| Crystal | Space group | Case | Theory | d_max from Al to its first coordination shell [Å] | Mean strain normal to the load axis [%] |
|---|---|---|---|---|---|
| Al2B3As3Sb2 | Imm2, #44 | +1% axial strain in the [010] direction | r²SCAN | 2.580 | -0.211 |